Simulation summary

Within DFT (r2SCAN), SmCoSi3 [I4mm] is found to have a Vzz at the Co nucleus of -1.71 ×10²¹ V/m², an EFG asymmetry parameter η at the Co site of 0.00, an absolute value of the nuclear quadrupole coupling constant of cobalt of 17.3 MHz and a maximum cobalt nuclear quadrupole resonance (NQR) frequency of 3.71 MHz.
NaSrCrF6 [P21/c] was studied in r²SCAN+U, where its net magnetization equals 0.28 T.
Nb4C3N [P2/c] was studied in DFT (r2SCAN), where its Bader volume averaged over Nb sites equals 10.9 Å³, its Bader volume averaged over C sites equals 11.4 Å³ and its Bader volume averaged over N sites equals 11.7 Å³.
Within DFT (r2SCAN), Pt8In2P [P4/mmm] is found to have an imaginary part of the dielectric constant due to interband transitions at 3 eV of 14 and an imaginary part of the dielectric constant due to interband transitions at 5 eV of 7.5.
Within r²SCAN+U, CuPt2RhO6 [Cmmm] is found to have a theoretical band gap of 0.0 eV.
RbGdCdTe3 [Cmcm] was studied in r²SCAN+rVV10, where its volume per atom equals 35 Å3/atom.
Within r²SCAN+U shifted to the HSE06 gap, CrTi3Sb2(PO4)6 [P1] is found to have a refractive index extrapolated to infinite wavelength of 2.01, an electronic part of the relative permittivity (εel) of 4.03, an index of refraction n for 589 nm light of 1.71, a static electronic birefringence of 0.263, a birefringence (λ = 589 nm) of 0.510 and a lowest photon energy with direct absorption coefficient α_dir ≥ 1 μm⁻¹ of 1.29 eV.
Within DFT (r2SCAN), Au10In3 [P63/m] is found to have a smallest gold–gold separation d_min of 2.90 angstrom and a shortest Au–In bond length of 2.92 angstrom.
Li2Pd3B [P4_332] was studied in DFT (r2SCAN), where its plasma frequency ωp equals 2.80 eV, its root-mean-square Fermi velocity equals 3.24 ×10⁵ m/s and its product of electrical resistivity ρ and carrier mean free path λ equals 23.0 ×10⁻¹⁶ Ω m².
Bi3SbSe3 [P21/m] was studied in r²SCAN+rVV10, where its electron mass 13° off the [101] direction equals 0.23 m_e and its electron effective mass perpendicular to that direction equals 0.21 m_e.
Within r²SCAN+rVV10, TlGdP2Se6 [P2_1] is found to have an energy above hull (E_hull) of 0.0 meV/atom, an atomisation energy per atom of 3.75 eV atom⁻¹, a density of 5.72 g/cc and a spin-orbit-corrected formation energy per atom of -0.743 eV atom⁻¹.
Y2FeRh2Ir2B4 [Fmmm] was studied in DFT (r2SCAN), where its volume per atom equals 13 Å3/atom.
Y3Ni7B2 [R-3m] was studied in DFT (r2SCAN), where its n(Y 4d) per atom summed over filled states equals 2.3, its occupied Y 4d band center relative to the Fermi level equals -2.72 eV, its n(Ni 3d) per atom summed over filled states equals 8.8, its occupied Ni 3d band center relative to the Fermi level equals -2.39 eV, its n(B 2p) per atom summed over filled states equals 2.7 and its occupied B 2p band center relative to the Fermi level equals -4.40 eV.
Within r²SCAN+rVV10 shifted to the HSE06 gap, CsKCeS3 [C2/c] is found to have a theoretical absorption onset energy minus bandgap of 0.10 eV, a lowest photon energy with direct absorption coefficient α_dir ≥ 10 μm⁻¹ of 2.53 eV, a 589 nm absorption coefficient due to k-conserving transitions of 0.00 per μm and an ideal PCE at 0.5 μm absorber thickness (direct transitions only) of 15.4 %.
Within DFT (r2SCAN), AuTaS3 [Pnma] is found to have a DOS effective mass md* of the conduction band of 2.4 m_e, an effective density of states for electrons at room temperature of 9.2e+19 per cm³, an energy of the next conduction band above the lowest one of 0.00 eV, a hole effective mass of 1.5 m_e, a density-of-states mass md* for holes of 2.3 m_e and a Nv at room temperature of 8.8e+19 per cm³.
Sc3ZnGa3 [C2/m] was studied in DFT (r2SCAN), where its n(Ga 4p) per atom summed over filled states equals 2.8 and its occupied Ga 4p band center relative to the Fermi level equals -2.43 eV.